Compound, Space group, System, Method, EC − ED for F (HSE06) [eV], EA − E_VBM of the defect (HSE06) [eV], HSE06 depth of the defect's deepest level from the nearer band edge [eV]
BiAlS3, Cm, S-site F (FS), the study of a defect in HSE06 (with r²SCAN+rVV10's lattice and size correction), 0.92, 1.79, 0.92
cubic Sc2O3, Ia-3, O-site F (FO), the study of a defect in HSE06 (with r²SCAN's lattice and size correction), 0.36, 5.54, 0.36